Calculated properties

| Compound | Space group | System | Functional | Remark | Result |
|---|---|---|---|---|---|
| gaseous TaH(CO)4 | - | - | ωB97X-D3(BJ) | - | μ_tot 0.60 D |
| (0001)-oriented β-Si3N4 with surface concentrations of 6.0 × 10¹⁴ NH2/cm² and 6.0 × 10¹⁴ NH/cm² | - | C atom (in C4H10O2Sb; bonded to 2 H, O and C; one of 2 alike) of the adsorbed product of the step N-H* + Sb(OEt)3 → N-Sb(OEt)2* + EtOH, coverage 0.67 per nm² | PBEsol ΔSCF on r2SCAN+rVV10 geometries | its lab check passed, but had no case like this; the product may have lower forms; less sure, as electrons probably drifted into a level that the hole pulls down | C 1s binding energy (referenced to the vacuum level of the adsorbate-free surface, calibrated to one measured line) 290.04 eV |
| Ge4Se3S | P-1 | Sb on Se's site, an ordered alloy, on the 2i site with 3 Ge neighbours at a mean 2.57 Å, with the pure elements as reservoirs | r2SCAN+rVV10 with HSE06 band edges | not checked against measurements | midgap formation energy 1.33 eV; favoured charge state with the Fermi energy at the middle of the band gap -1 e |
| pristine Cu(111) | - | one impact of a neutral 5 eV Cl atom, incident along the normal, on a line that passes 0.71 Å from Cu at the top and 1.90 Å from Cu at the top, slab at 0 K | r2SCAN molecular dynamics | the total energy wasn't well conserved; one trajectory, not a mean | final Ek(remaining atoms) at t = 495 fs 2.49 eV; potential energy change at the end of the simulation (495 fs) -1.15 eV; E_diss (damping into the surrounding solid, end of the 495 fs run) 3.45 eV |
| m-ZrO2 | - | Co_Zr, charge 0, spin 5/2, about C1 symmetry | DD-PBE0 on HSE06 geometries | - | net spin magnetization summed over all Co sites 3.17 electrons; net spin magnetization summed over all O sites 1.83 electrons; net spin magnetization summed over all Zr sites 0.00 electrons |
| cubic Sc2O3 | Ia-3, no. 206 | Si_i | r2SCAN with HSE06 band edges | a lower state may be missing; a charge may not be stable | zero-phonon transition energy for hole capture by the q = +1 defect 4.41 eV; dFC (hole capture, initial charge state +1) 0.95 eV; mean energy of the phonons coupled to hole capture by a centre of charge +1 67 meV; lower bound on the HR factor for hole capture at charge +1 14.2; classical activation barrier to radiationless hole capture at a centre of charge +1 3.18 eV; PL FWHM (300 K, hole capture, initial charge +1) 0.64 eV |
| cassiterite (SnO2) | - | Mo_Sn, charge 0, spin 1, about C2h symmetry, nucleus: Sn with 6 O at 2.05 to 2.07 Å, 3.72 Å from the atom with the most spin, mean of 2 alike | DD-PBE0 on HSE06 geometries | the isotropic part lacks core polarization | isotropic ¹¹⁹Sn hyperfine coupling constant A_iso -71.8 MHz; anisotropic ¹¹⁹Sn hyperfine coupling constant b (A∥ = a + 2b) -1.80 MHz |
| alpha-AlF3 | R-3c, no. 167 | Ca_Al | DFT-HSE06 | the carriers may be the host's own; a charge may not be stable; the host's gap may be too narrow; not checked against measurements | trap level Et − Ev (0/+) 0.79 eV; trap depth Ec − Et (0/+) 9.76 eV |
| bare monoclinic HfO2(001) | - | F atom (bonded to C, and to Hf of the surface; F-C 1.48 Å, F-surface Hf 2.35 Å) of intact adsorbed hexafluorobutadiene, coverage 0.95 per nm² | r2SCAN on r2SCAN+rVV10 geometries | the surface is metastable, as it has a lower form; at best metastable, as a reacted form is lower; a bond of the surface opens | atoms-in-molecules (AIM) charge on F in the ground state -0.65 e; final-state Bader charge of F, including the core-hole charge 0.03 e; gain in QTAIM electron population of the adsorbate due to the core hole (exaggerates the charge transfer) 0.23 |
| wurtzite ZnO | P63mc | Pt migration by the interstitial mechanism, path: the lowest for long-range travel within one plane, charge +1 | DFT-HSE06 | a rival form or path lies close; the supercell may bias an open shell's anisotropy; not checked against measurements | strain derivative of the migration barrier for biaxial strain in the (001) plane (tensile positive) -24 meV/%; lower limit over orientations of the slope of hopping barrier versus tensile strain, uniaxial loading along [100] -31 meV/%; maximum strain derivative of the migration barrier over orientations, uniaxial stress along [100] (tensile strain positive) 10 meV/% |
| α-cristobalite SiO2(101) with 4.9 single silanols per nm² | - | band of the O-H stretch of weakly hydrogen-bonded OH bonded to Si (the lower in wavenumber of 2 such; one mode per cell) at the reacting site before the step O-H* + Hf(MeCp)2Me(OMe) → O-Hf(MeCp)Me(OMe)* + MeCpH, 1.6 nm² cell | r2SCAN+rVV10 | such values missed their lab check in r2SCAN+rVV10 | harmonic normal-mode frequency 3697 1/cm; harmonic band position after H → D exchange 2693 1/cm |
| T-phase (P4mm) PbTiO3 (001) layer between two grounded Cu (001) contacts | - | 16 cation planes thick, ending in TiO2 below and PbO above, fcc Cu strained to fit the film, abrupt single-domain model, polarized toward the top interface, at the interface that the polarization points toward | r2SCAN+rVV10 | not checked against measurements; the electrode is strained by up to 8.7% | density of atomic contacts across the interface between film-side Pb and electrode-side Cu 6.6 per nm²; length of the shortest contact between lead in the film and copper in the electrode 2.57 angstrom; interatomic distance averaged over Pb(film)···Cu(electrode) contacts 2.57 angstrom |
| substitutional Ge on Al sites at the (101)[010] symmetric tilt grain boundary of θ-phase CuAl2 | - | substituting for Al 1.6 Å from the boundary plane, one solute atom per 0.92 nm² | DFT-r2SCAN | not checked against measurements; a lower structure of the clean boundary exists | E_seg relative to a substitutional site in bulk CuAl2 (negative if bound) 0.22 eV |
| gaseous Si(nPr)(OMe) | - | name: methoxo(propyl)silicon | binary-encounter-Bethe (BEB) theory on Hartree-Fock orbitals with an ωB97M-V threshold | this method missed its lab check | maximum of the total ionization cross section σ_ion(E) for electron collisions 15.8 Å² |
| non-polar orthorhombic (Pbcn) Hf0.5Zr0.5O2 with N on 3.12% of the anion sites and F on 3.12% of the anion sites | - | stress-free, one quasi-random Hf16Zr16O60N2F2 cell | DFT-PBEsol | not checked against measurements | calculated bandgap energy (counting any defect levels) 3.98 eV |
| Sn4 on θ-TaN(0001) terminated by a full NH layer in place of the next N | - | unreacted with the surface | r2SCAN+rVV10 | this method missed its lab check; a lower flat form between the capping groups may have been missed; the program warned about an electronic state; the slab's magnetism may be an artefact; an idealized termination | energy difference between heaped or upright and flat-lying structures (former minus latter) -0.09 eV |